Computed values

1. Mg3BN3 (P63/mmc), +1.6% biaxial strain in (10-10), no Poisson relaxation: PBEsol energy relative to the unstrained cell 4.746 meV/atom, mean in-plane stress, positive in tension 3.715 GPa
2. ordered Sn0.4Ge0.2Si0.4 (R-3m), under biaxial strain of -0.8% in the (0001) plane: PBEsol (remark: without LO-TO splitting) highest zone-center phonon 403 cm-1
3. LuPdCuSn (F-43m), with the lattice vectors of ScPdCuSn: HSE12s density of states within about 0.2 eV of the Fermi level 0.228 states/eV per atom, mean Fermi velocity 7.687 10⁵ m/s
4. Sc2IrCo (Fm-3m): LAK magnetic moment 0.06 μB/atom
5. V5Ru (Cmmm), under biaxial strain of +0.75% in the (100) plane: r2SCAN density of states within about 0.2 eV of the Fermi level 0.990 states/eV per atom, energy relative to the unstrained cell 1.231 meV/atom, mean in-plane stress, positive in tension 1.777 GPa
6. ordered W0.5Mo0.5GeSi (Cm): SevenNet-0 (machine-learned potential) lowest optical phonon at the zone centre (negative if imaginary) 73.32 cm⁻¹
7. Ba2AuAs (R-3m): PBEsol lowest optical phonon at the zone centre (negative if imaginary) 57.38 cm⁻¹, mean lattice thermal conductivity at 300 K 1.168 W/(m K), lattice thermal conductivity across the c axis at 300 K 1.226 W/(m K), lattice thermal conductivity along the c axis at 300 K 1.052 W/(m K), mean lattice thermal conductivity at 300 K with a single isotope of each element 1.169 W/(m K)
8. ordered Mg0.2Zn0.8S (R3m), with the lattice vectors of MgCd4S5: PBEsol lowest optical phonon at the zone centre (negative if imaginary) 45.00 cm⁻¹
9. RbSrMgIn (F-43m), with the lattice vectors of BaSrMgIn: HSE06 density of states within about 0.2 eV of the Fermi level 0.780 states/eV per atom, mean Fermi velocity 5.039 10⁵ m/s
10. Rb3Cr3Se2S4 (P1): LDA (remark: doubtful: it includes the strain energy of another functional's geometry) formation energy -0.94 eV/atom
11. Ba2MgSe2Cl2 (I4/mmm): BLYP volume 32.9 Å³/atom
12. TaRuAs (F-43m): PET-OMat-S (machine-learned potential) volume 17.8 Å³/atom